Calculated properties

[Cu(Me-amd)]2/N₂H₄ thermal ALD of Cu on Cu(111) (doses: 10 Pa for 2 s then 100 Pa for 10 s, with 5 s purges, Me-amd: N,N'-dimethylacetamidinate) was studied in a mean-field microkinetic model on RPBE//rev-vdW-DF2 (worse than guessing on published processes) (remark: this model missed its lab check; the precursor already loosens a ligand as it lands; the model has no sink for the precursor's carbon, so any that stays limits growth; no growth of Cu; that may be false, as this functional puts deposition too far uphill), where its net Cu growth per cycle (100 °C) equals 0.00 atoms/nm², its net Cu growth per cycle (200 °C) equals 0.00 atoms/nm², its net Cu growth per cycle (300 °C) equals 0.00 atoms/nm² and its net Cu growth per cycle (400 °C) equals 0.12 atoms/nm².
thermal ALD of CuAl2 on Al-terminated θ-CuAl2(001) from Cu(P(CH3)3)Cp, then AlI3, then H2 (doses: 10 Pa for 2 s then 100 Pa for 10 s then 100 Pa for 10 s, with 5 s purges) was studied in a mean-field microkinetic model on rev-vdW-DF2 (worse than guessing on published processes) (remark: this model missed its lab check; the precursor already loosens a ligand as it lands; the model has no sink for the precursor's carbon, so any that stays limits growth; saturation is unsure, as dense layers rebuild the surface; no growth of CuAl2, with solid C favoured; that may be false, as this functional puts deposition too far uphill; a gap in growth may be false, as a full layer can jam in the model), where its net Cu growth per cycle (200 °C) equals 0.0061 atoms/nm².